First-principles data

| crystal | symmetry | system | method | remark | result |
|---|---|---|---|---|---|
| Mg-Mn compound MgMn | Pm3̄m | Zn_Mn, sublattice concentration 1/16 | GGA-PBEsol | - | electronic density of states near the Fermi level (within about 0.4 eV) 0.857 states/eV per atom; spin polarization ratio near the Fermi energy -5.31 %; total spin moment per cell 4.633 μB; maximum atom-resolved spin moment 3.457 μB |
| C15 Co₂Ta | Fd3̄m | Fe_Co, sublattice concentration 1/16 | GGA-PBE | - | substitutional energy 0.00 eV |
| GeSiSn₂ | R3m | - | PBE+D3 | - | formation energy 0.12 eV/atom |
| Hf3SSe2Te3 | - | sheet | GGA-PBE | doubtful | electronic density of states near the Fermi level (within about 0.4 eV) 0.177 states/eV per atom |
| vanadium tantalum niobium carbide VTaNbC₃ | P3m1 | neutral vanadium-on-Nb antisite, relative to the pure elements, supercell of 24 atoms | DFT-LDA | - | ΔE_f 0.40 eV |
| alpha-AlF3 | R-3c | Cd substituting for Al, 1 in 8 | DFT-LDA | doubtful: it includes the strain energy of another functional's geometry | substitutional energy 9.57 eV |
| Sn2WCrS8 | Pmm2 | - | rev-vdW-DF2 | - | volume 20.1 Å³/atom |
| GeSi₉ | Cm | P_Si (site 3 of 9), sublattice concentration 1/27 | r²SCAN | - | computed maximum gap around the Fermi energy 0.745 eV; computed ε(lowest unoccupied) − ε(highest occupied) 0.000 eV |
| tungsten phosphide WP₂ | C2/m | (100) surface plane, film thickness 3.7 Å | GGA-PBEsol | - | specific surface energy 1.74 J/m² |
| O₂Si | - | (110)-oriented film, thickness: approx. 12 Å | HSE06@PBE | - | conduction band minimum below the vacuum level 3.90 eV |
| barium zirconium hafnium oxide Ba₃Zr₂HfO₉ | P3̄m1 | In_Ba (site 2 of 2), sublattice concentration 1/6 | MACE-MPA-0 (machine-learned potential) | - | substitutional energy 4.90 eV |
| NiAs-type ScTe | - | (101̄0) surface plane, film thickness 14.0 Å | MACE-MPA-0 (machine-learned potential) | - | specific surface energy 0.57 J/m² |